Computed values

Zr3Si(110) surface (space group P4_2/n), 7.7 Å film; DFT-PBEsol; vacuum work function 3.5 eV
Li4MgHg2Ge(11-20) surface (space group R3m), 4.6 Å film; vdW-DF; vacuum work function 3.1 eV
Zr2CN (space group R-3m), (11-20) surface, 9.8 Å film; optB88-vdW; vacuum work function 3.4 eV
HfVSe4 (space group P2/m), two-dimensional (2D) nanosheet, 1 layer; r²SCAN+rVV10; vacuum work function 5.7 eV
L10-ordered MnGa(110) surface, 3.8 Å film; DFT-PBEsol; vacuum work function 4.3 eV
ZrTiN2 (space group P4/mmm), (110) surface, 4.5 Å film; DFT-PBE; vacuum work function 2.5 eV
LaYTe6 (space group Amm2), two-dimensional (2D) nanosheet, 2 layers; DFT (LDA); vacuum work function 5.1 eV
Ni2InSb (space group Pmn21), (100) surface, 3.8 Å film; DFT-r2SCAN; vacuum work function 4.4 eV